Calculated properties

crystal & symmetry & system & theory & remark & result \\
\hline
reaction CH₃C(CH₂)CHC(CH₂)CH₂* + O* → CH₃C(CH)CHC(CH₂)CH₂* + OH* on the Ru(101̄5) surface & - & - & r²SCAN+rVV10//rev-vdW-DF2 & not checked against measurements & ΔE of reaction with adsorbates at infinite separation 0.59 eV \\
polar orthorhombic (Pca21) ZrO2 with Ti on 6.25% of the cation sites & - & (111) film at -1% biaxial strain, one quasi-random Zr30Ti2O64 cell & r²SCAN+rVV10 & - & V per cation 33.18 Å^3; mean polar off-site displacement of the anion sublattice from fluorite 0.295 Å; σ∥ (mean in-plane stress, tensile positive) -3.9 GPa \\
individual Mo adatom on the (211) face of molybdenum & - & - & r²SCAN+rVV10 & the slab's magnetism may be an artefact & shortest distance to an Mo atom at the most stable adsorption site 2.39 Å; height above the topmost atom of the clean surface at the most stable adsorption site 1.10 Å; Bader charge at the preferred adsorption site -0.19 e; absolute Hirshfeld spin moment of the adatom at its most stable site 0.03 Bohr magnetons \\
amorphous InGaZnO₄ bearing 6.9 OH per nm², with adsorbed H₂S & - & intact molecule, surface coverage 0.86 nm^-2 & rev-vdW-DF2//r²SCAN+rVV10 & not checked against measurements; one small patch, and a learned potential made the glass; the surface is metastable, as it has a lower form; at best metastable, as a reacted form is lower in r2SCAN+rVV10 & adsorption energy (negative if bound) -0.50 eV \\
Ru₂Si & Pnma, #62 & stoichiometric composition & r²SCAN + transition-state theory with r²SCAN vibrations & this method missed its lab check on diffusion in compounds; a lower path may exist & activation energy for net-transport (not tracer) diffusion of Si along the b axis at 300 °C 3.58 eV; log10 D_Si (cm²/s) at 100 °C, ∥ b, net transport, not tracer -49.4; log10 D_Si (cm²/s) at 300 °C, ∥ b, net transport, not tracer -32.7; log10 D_Si (cm²/s) at 400 °C, ∥ b, net transport, not tracer -28.0; Arrhenius prefactor for net Si transport diffusivity (not tracer diffusivity) along b 0.07 cm²/s; ΔV* for Si diffusion ∥ b (net transport, not tracer) 0.93 atomic volumes \\
the gas-phase reaction AlHMe2 + H2O → AlHMe(OH) + CH4 & - & - & CCSD(T)//PBE0-D3(BJ) & not checked against measurements & heat of reaction at 298 K (ΔH, negative if exothermic) -146.7 kJ/mol \\
wurtzite AlN & P63mc & vacancy of N, charge +3, atom: Al with 3 N at 1.80 to 1.81 Å, 2.3 Å from the defect & DFT (r2SCAN) & - & ground-state Bader charge of Al 2.32 e; Bader charge difference Δq of Al (defective minus pristine crystal) -0.08 e \\
In substituting for one Al atom at a depth of 1.1 Å in Al-terminated Al₃Ti(110) & - & - & r²SCAN+rVV10 on rescaled rev-vdW-DF2 geometries & the same calculation in rev-vdW-DF2 missed its lab check on pure metals; reference state: not fully relaxed & solute segregation energy (zero at the corresponding site 4.0 Å deep, negative where this site is more stable) -0.42 eV \\
CuAu-I ordered InGaAs2 & P-4m2 & interstitial Si, an ordered alloy, in the lowest form on its migration path & DFT (r2SCAN) & a rival form or path lies close; not checked against measurements & lowest principal value of the elastic dipole tensor for q = +2, EF = E_VBM (positive = expansive) 8.1 eV; middle of the three eigenvalues of the elastic dipole P, charge state q = +2, Fermi level pinned at the VBM, P > 0 for expansion 12.5 eV; highest principal component of the elastic dipole tensor, P_max (charge state +2, Fermi level at the valence band maximum, positive for expansion of the host) 12.5 eV \\
bixbyite In2O3 & Ia-3 & Ga on In's site next to interstitial O, charge +2, C1 symmetry & HSE06 at r²SCAN's lattice & - & mean separation of the defect's oxygen atom from 2 neighbouring oxygen atoms 1.409 Å \\
interstitial N at the coincidence interface of B20 CoSi(001) with bcc Ta(110) & - & 1.15 nm² of interface per solute atom, supercell with 6:15 surface cells, rotation angle 1°, in-plane strains in Ta of 2.7% and -3.2% & DFT-PBEsol & not checked against measurements; an idealized interface, with no sites tried inside the Ta; the interface was relaxed in a higher electronic state & energy of the solute at its most stable segregation site minus that at an interstitial site in bulk CoSi -5.21 eV \\
monoclinic ZrO₂ & P2₁/c, #14 & vacancy–C complex (V_{O}–C_{O}), charge +1, spin 1/2, on the O site with 4 Zr at a mean 2.21 Å and the O site with 3 Zr at a mean 2.09 Å, about C1 symmetry, nucleus: O with 4 Zr at 2.16 to 2.27 Å, 2.62 Å from the atom with the most spin & DD-PBE0 on HSE06 geometries & this charge is never the stable one & isotropic hyperfine interaction with the oxygen-17 nucleus -21.6 MHz; ¹⁷O axial hyperfine parameter b with A∥ = a + 2b -8.95 MHz; Voronoi spin population of the atom 0.059 electrons \\
the gas-phase reaction SiPh(OMe)3 + HF → SiF(OMe)3 + C6H6 & - & - & transition-state theory on PBE0-D3(BJ) & not checked against measurements; the barrier from the reactants' complex may be much higher & log10(k_obs/s⁻¹) under pseudo-first-order conditions, 100 Pa co-reactant, 200 °C -10.7; log10(k_obs/s⁻¹) under pseudo-first-order conditions, 100 Pa co-reactant, 300 °C -8.5; log10(k_obs/s⁻¹) under pseudo-first-order conditions, 100 Pa co-reactant, 400 °C -6.9 \\
gaseous GeMe2 & - & name: dimethylgermanium & B2GP-PLYP-D3(BJ)//ωB97X-D3(BJ) & not checked against measurements; a structure keeps a stray imaginary mode & vertical ionization energy 8.24 eV; adiabatic ionisation energy 7.81 eV; EA (vertical) 0.41 eV; adiabatic electron affinity EA_ad 0.50 eV \\
pristine RuAl(110) & - & intact adsorbed dicobalt hexacarbonyl tert-butylacetylene, adsorbate coverage of 1.00 per nm² & r²SCAN on r²SCAN+rVV10 geometries & at best metastable, as a reacted form is lower & Φ_(surface+adsorbate) 4.77 eV \\
zirconium–indium neutral-atom pair in isolation & - & lowest-lying state found, measured from the free-atom dissociation limit & scalar-relativistic ωB97M-V & not checked against measurements & interaction potential at an internuclear distance of 2.2 Å 1.299 eV; interaction potential at an internuclear distance of 2.4 Å -0.210 eV; interaction potential at an internuclear distance of 2.6 Å -0.890 eV \\
β-Si₃N₄(0001) with 6.0 OH/nm² and 6.0 NH/nm² & - & reaction O-H* + Mo(C6H6)2 → O-Mo(C6H6)(C6H6·H)*, in-plane cell area 1.50 nm² & optB88-vdW//r²SCAN+rVV10 & not checked against measurements; a structure isn't fully relaxed; the slab has a lower form & energy of the adsorbed products relative to the separated reactants -0.46 eV \\
F in place of one Ir atom 4.4 Å below the Al/Ir-terminated IrAl(110) surface & - & - & rev-vdW-DF2 & this method missed its lab check on pure metals & F_Ir defect formation energy with chemical potentials fixed by gas-phase HF minus ½ H₂ for F and the elemental solid for Ir 2.65 eV \\
adsorbed WO₂(C₂H₄)Cl on W(110) & - & - & r²SCAN+rVV10//rev-vdW-DF2 & the same calculation in rev-vdW-DF2 missed its lab check; some starts fell apart, so it may be short-lived & E_f [W(s)/CH₄(g)/HCl(g)/H₂O(g)/H₂(g) references] -3.07 eV \\
a-HfO₂-coated a-InGa₃Zn₂O₈ & - & In atom (bonded to 3 O at 2.08 to 2.16 Å and 1 N at 2.16 Å; bonded to the added N; 6.0 Å into the amorphous InGa3Zn2O8 from the interface) at an O vacancy with added N (charge -1; 6.2 Å into the amorphous InGa3Zn2O8 from the interface) in a stack & r²SCAN ΔSCF on HSE06 geometries & atoms' shifts narrowly missed their lab check; one small model of the interface; includes a wider rearrangement of the stack & defect-induced shift in the In 3d binding energy of the same atom -0.28 eV \\
amorphous Al2O3 with 7.2 OH per nm² & - & reaction Mo(cht)(CO)3 → Mo(cht)(CO)2* + CO (Mo(cht)(CO)3 = tricarbonyl(cycloheptatriene)molybdenum) at a full inhibitor layer of acetic acid (bound by AcOH + OH* → C2H3O2* + H2O; 5.4 per nm²), less one molecule per cell,, 1.11 nm² cell, gas at 10 Pa & transition-state theory on rev-vdW-DF2//r²SCAN+rVV10 & not checked against measurements; a spectator ligand has slipped on or left its metal; one patch of a glass that a learned potential made; the reference layer relaxed to a lower form; the slab has a lower form; with estimated vibrations & base-10 logarithm of the unimolecular rate constant from the adsorbed state in s⁻¹ at 250 °C -15.7 \\
SiMe3(NMe2) adsorbed on hydroxylated monoclinic HfO2(-111), with 2.3 terminal OH and 2.3 bridging OH per nm² & - & intact molecule, surface coverage 0.76 nm^-2 & RPA@PBEsol//r²SCAN+rVV10 & not checked against measurements & adsorption energy (negative if bound) -0.99 eV \\
transition state of the gas-phase ligand exchange Ir(EtCp)(chd) + Al(CH3)3 → Ir(CH3)(chd) + Al(EtCp)(CH3)2 & - & singlet path, step 2 of 2; chd: 1,3-cyclohexadiene & ωB97X-D3(BJ) & - & absolute frequency of the imaginary mode 87 1/cm; bond length d_Ir–Al of the additional bond between the two reacting species 2.47 Å; Ir–Al Mayer BO (additional inter-reactant bond) 0.31; bond length d_Ir–C of the additional bond between the two reacting species 2.20 Å; Ir–C Mayer BO (additional inter-reactant bond) 0.50; sum of Hirshfeld charges on the atoms of the first reactant 0.03 e \\
Si & - & substitutional Zn dopant, charge -1, spin 1/2, about Cs symmetry, nucleus: Si with 3 Si at 2.33 to 2.36 Å and 1 Zn at 2.36 Å, 3.87 Å from the atom with the most spin, mean of 2 alike & hybrid DFT (HSE06) & the isotropic part lacks core polarization & ²⁹Si Fermi contact term -13.4 MHz; anisotropic ²⁹Si hyperfine constant b (A∥ = a + 2b) -4.97 MHz \\
reaction of MoBr₄ with SiH₄ to form Mo(SiH₃)Br₃ and HBr in the gas phase & - & - & PBE0-D3(BJ)//ωB97X-D3(BJ) & not checked against measurements & ΔH‡ (298 K, triplet path, vs. separated reactants) 104.7 kJ/mol \\
In/Ta co-substituted Pca2₁ ZrO₂ (In on 6.25% of cation sites, Ta on 6.25% of cation sites) & - & fully relaxed, single Zr₂₈In₂Ta₂O₆₄ SQS & DFT (LDA) & not checked against measurements & K_VRH 219 GPa; Hill average of the shear modulus, μH 107 GPa \\
surface step TiH(CH₃)Cl₂* + H* → Ti(CH₃)Cl₂* + H₂* on γ-TiAl(110) terminated by Al & - & - & harmonic transition-state theory on optB88-vdW//rev-vdW-DF2 & the same calculation in rev-vdW-DF2 missed its lab check on barriers; the saddle is only one stage's, and another may be higher; DFT didn't follow the whole path & 200 °C forward rate constant per site at unit coverages, log10(k/s⁻¹) -2.6; 300 °C forward rate constant per site at unit coverages, log10(k/s⁻¹) 0.2; 400 °C forward rate constant per site at unit coverages, log10(k/s⁻¹) 2.3; log10 of the backward rate constant in site⁻¹ s⁻¹ at 300 °C and unit coverages 5.7 \\
zinc-blende SiGe & - & vacancy–B complex (V_{Si}–B_{Si}), atomically ordered alloy, global-minimum geometry for each charge state q & hybrid DFT (HSE06) & it may have changed its form; not checked against measurements & change in defect formation energy at +2% biaxial strain in the (001) plane, most favorable orientation, charge state 0 201 meV \\
amorphous indium-zinc oxide (2:1 In:Zn) & - & O atom (bonded to 3 In and 1 Zn; 2.99 Å from the defect) at interstitial H (charge +1; as a hydroxyl; nearest metals Zn at 2.3 Å, In at 2.6 Å, In at 2.7 Å, In at 2.8 Å and In at 2.8 Å) & LAK on r²SCAN geometries & such values missed their lab check; a learned potential made the glass & ¹⁷O NMR quadrupolar coupling parameter C_Q 1.51 MHz \\
gas-phase dissociation AlMe2(acac)⁺ → AlMe2 + acac⁺ (rearranged) & - & acac: acetylacetonato & ωB97M-V//ωB97X-D3(BJ) & not checked against measurements & E_diss at 0 K 6.22 eV \\
H-covered GaP(001)-2×2 & - & reaction Zn(CH3)2(g) + H* → ZnCH3* + CH4(g) (exchange with a surface group; the molecule's C atom bonds to the surface group's H atom, and the rest of the molecule stays on the surface) at a surface P atom, one H atom per surface dimer, 1.18 nm² supercell & ωB97M-V//r²SCAN+rVV10 & not checked against measurements & energy of adsorption before reaction, with negative values for bound states -0.53 eV; reaction energy after desorption of the gaseous product, relative to the separated reactants -1.11 eV; product-complex energy relative to the separated reactants (products adsorbed, not yet desorbed) -1.28 eV; E_des of the gaseous product 0.17 eV \\
Σ53 (6-41)[11-2] symmetric tilt grain boundary in fcc Rh & - & - & RPBE & the same calculation in r2SCAN missed its lab check & excess energy of the grain boundary per unit area 1.336 J/m² \\